First-principles data

According to r2SCAN+SOC, Cu_In^0 (10-fold site) in In8Cu4Ca in No. 12 (26 atoms/cell) has a N(E) within ~0.4 eV of EF of 0.309 states/eV per atom. At the optB88-vdW level, AgF in No. 194 shows a N(E) within ~0.4 eV of EF of 0.550 states/eV per atom. At the DFT (r2SCAN) level, Zn substituting for Si in Rh5Ge2Si in Pbam (1 in 4) shows a N(E) within ~0.4 eV of EF of 0.521 states/eV per atom. At the DFT-PBEsol level, Xe_i^0 in Zn2PdF6 in No. 162 (27 atoms/cell) (remark: doubtful: a missing or small moment may come from starting with too little spin, or none) shows a N(E) within ~0.4 eV of EF of 0.205 states/eV per atom.